Computed values

Q: What does PBEsol give for MnFeNi in P3m1, no. 156?
A: The B_0 is 280 GPa.

Q: What does r2SCAN+D3(BJ) give for Hg3Zn3Se3TeS2 in P31m, no. 157?
A: The B_0 is 59 GPa.

Task: estimate the Stillinger-Weber (force field) result for Zn6SSe5 in Cm, no. 8.
Answer: B_0 70 GPa

Task: estimate the PET-MAD-S 1.6+D3(BJ) (machine-learned potential) result for Sb4SSe2Te3 in Cm.
Answer: B_0 29 GPa

Task: estimate the MACE-MPA-0 (machine-learned potential) result for Cd2Mg3Hg5S8TeSe in Pm.
Answer: B_0 45 GPa

Task: estimate the PBEsol result for K4ICl3 in Pm-3m, no. 221.
Answer: B_0 16 GPa

Q: What does PET-OMAD-S (machine-learned potential) give for SnGeSi8 in P1, no. 1?
A: The B_0 is 79 GPa.

Task: estimate the PET-MAD-S 1.6+D3(BJ) (machine-learned potential) result for AgCuF4 in P21/c, no. 14.
Answer: B_0 33 GPa

Q: What does PBEsol give for PtPdSi in I-4m2?
A: The B_0 is 208 GPa.

Task: estimate the PET-OMat-S+D3(BJ) (machine-learned potential) result for BiIn2SbTe6 in Cm.
Answer: B_0 38 GPa

Q: What does MACE-MPA-0 (machine-learned potential) give for ScCu2InO4 in P-3m1?
A: The B_0 is 123 GPa.

Task: estimate the PBEsol result for Li4BaN2 in I41/amd, no. 141.
Answer: B_0 52 GPa

Task: estimate the PET-OMAD-S (machine-learned potential) result for Sn2Si2Ge3C in R3m, no. 160.
Answer: B_0 74 GPa

Task: estimate the MACE-MPA-0 (machine-learned potential) result for GaAl4P4As in Cm.
Answer: B_0 92 GPa

Q: What does PBEsol give for In4GaAlN6 in Cm?
A: The B_0 is 154 GPa.

Q: What does PET-OMat-S (machine-learned potential) give for Ti2TaNbCo12 in I4/mmm?
A: The B_0 is 204 GPa.

Q: What does PBE give for Cd2AsCl in P3m1, no. 156?
A: The B_0 is 24 GPa.

Q: What does SevenNet-0 (machine-learned potential) give for Ga2AlAs2Sb in Imm2, no. 44?
A: The B_0 is 52 GPa.

Task: estimate the AM05 result for SiGe7 in P-43m, no. 215.
Answer: B_0 69 GPa

Q: What does GFN1-xTB (tight binding) give for Al4AsP3 in P-43m?
A: The B_0 is 70 GPa.

Task: estimate the PBE result for La2NiS4 in I4/mmm, no. 139.
Answer: B_0 64 GPa

Q: What does PET-MAD-S 1.6 (machine-learned potential) give for InGa4P5 in Cm, no. 8?
A: The B_0 is 75 GPa.

Q: What does MACE-MPA-0 (machine-learned potential) give for GeSiN2S in Cm, no. 8?
A: The B_0 is 85 GPa.

Q: What does PET-MAD-S 1.6 (machine-learned potential) give for TaNb5P6 in Imm2?
A: The B_0 is 170 GPa.

Q: What does SevenNet-0 (machine-learned potential) give for L12 PdPt3?
A: The B_0 is 213 GPa.

Task: estimate the MACE-MPA-0 (machine-learned potential) result for PtRhCo4Ni2Al8 in I4/mmm, no. 139.
Answer: B_0 188 GPa

Q: What does LDA give for LiAg in R-3m, no. 166?
A: The B_0 is 62 GPa.

Q: What does PBE+D3(BJ) give for MgZnCl4 in C2/m, no. 12?
A: The B_0 is 24 GPa.

Task: estimate the PET-OMAD-S+D3(BJ) (machine-learned potential) result for Sn4SeS7 in P3m1.
Answer: B_0 44 GPa

Task: estimate the MACE-MPA-0+D3(BJ) (machine-learned potential) result for ScBi2AlO6 in R3, no. 146.
Answer: B_0 112 GPa

Task: estimate the SevenNet-0 (machine-learned potential) result for CaMgTe4 in P21/c, no. 14.
Answer: B_0 34 GPa

Q: What does Stillinger-Weber (force field) give for CdHgSTe in R3m, no. 160?
A: The B_0 is 51 GPa.